Computed values

rutile-structured TiO2 with Ti-site Sn substitution (6 in 8 f.u.), one quasi-random cell, stress-free by PBEsol (remark: not checked against measurements) → relative energy vs. 0.25 rutile TiO2 + 0.75 rutile SnO2 77.0 meV per formula unit